Calculated properties

an N vacancy near the interface of Si2N2O on Si(001), 2.4 Å into the amorphous Si2N2O from interface 1, at a site bonded to 3 Si; hybrid DFT (HSE06) (remark: one site in one model; the defect moves or rebonds away from this site); net spin moment (charge state +1) 0.00 μB; shortest distance across the vacancy, Si-Si (charge state +1) 2.99 Å
silicon vacancy near the interface between SiO<sub>2</sub> and Si<sub>0.5</sub>Ge<sub>0.5</sub>(001) strained to the Si lattice, 7.9 angstroms inside the Si<sub>0.5</sub>Ge<sub>0.5</sub> from interface 1, at a site with 2 Ge and 2 Si bonds; hybrid DFT (HSE06) (remark: one site in one model); net spin moment (charge state -1) 1 μB; shortest distance across the vacancy, Si-Ge (charge state -1) 2.83 Å; largest Hirshfeld spin of one atom, on Si (charge state -1) 0.23 μB
O-vacancy–H complex near the interface of non-crystalline Al<sub>2</sub>O<sub>3</sub> on SnO(001), distance from interface 1 into the amorphous Al<sub>2</sub>O<sub>3</sub>: 1.1 Å; HSE06+D3(BJ) (remark: one site in one model); net spin moment (charge state +1) 0.00 μB; length of the H atom's shortest bond, to Al (charge state +1) 1.693 Å; intrinsic atomic orbital (IAO) charge of the H atom (charge state +1) -0.24 e
an As vacancy near the interface of Al2O3 on Ga-terminated GaAs(001), 4.7 Å into the GaAs from interface 1, the upper cation-terminated (001) face of GaAs against Al2O3, at a site bonded to 4 Ga; hybrid DFT (HSE06) (remark: one site in one model); net spin moment (charge state +3) 0.00 μB; shortest distance across the vacancy, Ga-Ga (charge state +3) 4.79 Å
oxygen vacancy near the a-La<sub>2</sub>O<sub>3</sub>/a-SiO<sub>2</sub> interface, d = 4.9 Å from interface 1 into a-La<sub>2</sub>O<sub>3</sub>, local coordination 4 × La; hybrid DFT (HSE06) (remark: one site in one model; the carrier is trapped on other atoms nearby); net spin moment (charge state -1) 1 μB; shortest distance across the vacancy, La-La (charge state -1) 4.65 Å; largest Hirshfeld spin of one atom, on La (charge state -1) 0.22 μB
single H<sub>2</sub> molecule on freestanding single-layer 1H-MoS<sub>2</sub> with a V_MoS6 vacancy complex (one Mo and all six neighbouring S removed), at the penetration transition state; RPBE-D3(0) on r²SCAN+rVV10 geometries (remark: the gas bonds to the opening on its way, and may stay there; the molecule splits and forms again on the way; the molecule can also react with the sheet); net spin moment 4 μB
defect complex of N_O and F near the interface of amorphous Al<sub>2</sub>O<sub>3</sub> on amorphous InGaZnO<sub>4</sub>, distance from interface 1 into the amorphous InGaZnO<sub>4</sub>: 0.2 Å; hybrid DFT (HSE06) (remark: one site in one model; its depth differs with its charge); net spin moment (charge state +6) 0.00 μB
substitutional Sn on an Ga site near the amorphous HfO<sub>2</sub>/amorphous InGaZnO<sub>4</sub> interface, d = 1.1 Å from interface 1 into a-InGaZnO<sub>4</sub>, local coordination 5 × O; hybrid DFT (HSE06) (remark: one site in one model); net spin moment (charge state +1) 0.00 μB; length of the Sn atom's shortest bond, to O (charge state +1) 1.931 Å; intrinsic atomic orbital (IAO) charge of the Sn atom (charge state +1) 1.71 e
one B atom interacting with a free-standing 1H-WS<sub>2</sub> monolayer containing one V_S on its top face, at the penetration transition state; rev-vdW-DF2 on r²SCAN+rVV10 geometries (remark: bonds of the sheet break open); net spin moment 1 μB
interstitial O atom in the vicinity of the a-HfO<sub>2</sub>/a-Al<sub>2</sub>O<sub>3</sub> interface, amorphous Al<sub>2</sub>O<sub>3</sub> layer, 5.1 Å away from interface 2, bonded to 2 oxygen when the charge is +2 and to 3 aluminum when it is -2; hybrid DFT (HSE06) (remark: one site in one model; its depth differs with its charge); net spin moment (charge state +2) 0.00 μB; length of the O atom's shortest bond, to O (charge state +2) 1.402 Å; intrinsic atomic orbital (IAO) charge of the O atom (charge state +2) 0.02 e
interstitial hydrogen near the interface between Si<sub>3</sub>N<sub>4</sub> and Si(111), within amorphous Si<sub>3</sub>N<sub>4</sub>, 3.1 Å off interface 2, attached to 2 Si in charge state q = +1, to 1 Si in charge state q = -1; hybrid DFT (HSE06) (remark: one site in one model); net spin moment (charge state +1) 0.00 μB; length of the H atom's shortest bond, to Si (charge state +1) 1.608 Å; intrinsic atomic orbital (IAO) charge of the H atom (charge state +1) -0.11 e
vacant As site close to the coherent, pseudomorphic In<sub>0.5</sub>Ga<sub>0.5</sub>P/GaAs(001) interface, 4.9 Å into the GaAs from interface 1, site bonded to 4 Ga; hybrid DFT (HSE06) (remark: one site in one model); net spin moment (charge state +2) 1 μB; shortest distance across the vacancy, Ga-Ga (charge state +2) 4.28 Å; largest Hirshfeld spin of one atom, on Ga (charge state +2) 0.29 μB
N on O's site with added H near the interface of amorphous SiO2 on amorphous InGaZnO4, 1.3 Å into the amorphous InGaZnO4 from interface 1; hybrid DFT (HSE06) (remark: one site in one model; the passivant doesn't stay bonded at the defect; its depth differs with its charge); net spin moment (charge state +2) 0.00 μB
interstitial O atom in the vicinity of the a-HfO<sub>2</sub>/a-In<sub>3</sub>GaZn<sub>2</sub>O<sub>8</sub> interface, d = 5.1 Å from interface 1 into a-HfO<sub>2</sub>, first shell: 2 Hf / 1 O (charge 0), 3 Hf (charge -2); hybrid DFT (HSE06) (remark: one site in one model); net spin moment (charge state -2) 0.00 μB; length of the O atom's shortest bond, to Hf (charge state -2) 2.082 Å; intrinsic atomic orbital (IAO) charge of the O atom (charge state -2) -0.78 e
N vacancy near the interface of SiO2 on Si3N4 (model 2), d = 6.3 Å from interface 2 into a-Si<sub>3</sub>N<sub>4</sub>, local coordination 3 × Si; hybrid DFT (HSE06) (remark: one site in one model); net spin moment (charge state -1) 0.00 μB; shortest distance across the vacancy, Si-Si (charge state -1) 2.61 Å
Si dangling bond (backed by three O) with added SH near the interface of SiO2 on Si0.75Ge0.25(110) strained to Si, distance from interface 2 into the amorphous SiO<sub>2</sub>: 4.3 Å; hybrid DFT (HSE06) (remark: one site in one model); net spin moment (charge state 0) 0.00 μB
Si_C near the 4H-SiC(1-100)/SiO<sub>2</sub> interface, in 4H-SiC, 0.7 Å from interface 1, site coordinated by 4 Si; hybrid DFT (HSE06) (remark: one site in one model; a charge may be bound only by the small cell); net spin moment (charge state 0) 0.00 μB; length of the Si atom's shortest bond, to O (charge state 0) 1.672 Å; intrinsic atomic orbital (IAO) charge of the Si atom (charge state 0) 0.42 e
V_N–F complex near the Si<sub>3</sub>N<sub>4</sub>/polar GaN interface, Ga-face (0001) GaN/a-Si<sub>3</sub>N<sub>4</sub> interface 1, 3.4 Å into the Si<sub>3</sub>N<sub>4</sub>; hybrid DFT (HSE06) (remark: one site in one model); net spin moment (charge state 0) 0.00 μB; length of the F atom's shortest bond, to Si (charge state 0) 1.640 Å; intrinsic atomic orbital (IAO) charge of the F atom (charge state 0) -0.52 e
an O vacancy with added 2 H near the interface of La-doped HfO2/SiO2 on Si(001), 0.2 Å into the amorphous HfO2 from interface 2, the first interface of SiO2 with HfO2; hybrid DFT (HSE06) (remark: one site in one model); net spin moment (charge state +1) 1 μB; largest Hirshfeld spin of one atom, on Hf (charge state +1) 0.33 μB
interstitial C near the interface of Si4O5N2 on Si(001), 0.7 Å into the Si from interface 2, bonded to 1 H + 3 Si at charge +2, bonded to 3 Si at charge -2; hybrid DFT (HSE06) (remark: one site in one model; the defect moves or rebonds away from this site); net spin moment (charge state +2) 0.00 μB; length of the C atom's shortest bond, to H (charge state +2) 1.087 Å; intrinsic atomic orbital (IAO) charge of the C atom (charge state +2) -0.95 e
Zn on Hf's site near the interface of amorphous HfO2 on amorphous InGa3Zn2O8, 2.5 Å into the amorphous HfO2 from interface 2, at a site bonded to 6 O; hybrid DFT (HSE06) (remark: one site in one model); net spin moment (charge state -2) 0.00 μB; length of the Zn atom's shortest bond, to O (charge state -2) 1.919 Å; intrinsic atomic orbital (IAO) charge of the Zn atom (charge state -2) 1.51 e
vanadium on W's site in free-standing monolayer WSi2N4; hybrid DFT (HSE06) (remark: such sites, shapes and spins missed their lab check); net spin moment (charge 0) 1 μB; distance from the V atom to its nearest neighbour, N (charge 0) 2.06 Å; Bader charge of the V atom (charge 0) 1.70 e; net spin moment (charge -1) 0.0 μB; distance from the V atom to its nearest neighbour, N (charge -1) 2.05 Å; Bader charge of the V atom (charge -1) 1.70 e
an O vacancy near the interface of HfO2 on GaAs(110), 4.2 Å into the amorphous HfO2 from interface 1, the upper (110) face of GaAs against HfO2, at a site bonded to 4 Hf; hybrid DFT (HSE06) (remark: one site in one model; the defect moves or rebonds away from this site); net spin moment (charge state +2) 0.00 μB; shortest distance across the vacancy, Hf-Hf (charge state +2) 3.31 Å
free-standing monolayer 1H-WS2 with a vacancy of one W and three of its S neighbours (cut from the upper face), sheet modelled with 77 atoms under periodic boundary conditions; r²SCAN+rVV10 (remark: the defect has reconstructed, with an atom moved to another site); net spin moment 0.00 μB; radius of the widest straight channel through the sheet (to the nuclei) 1.71 Å; largest displacement of an atom as the defect relaxes 2.45 Å